Calculated properties

[WC] MgPd2Sn2 in P4/nmm: calculated Eg = 0.0 eV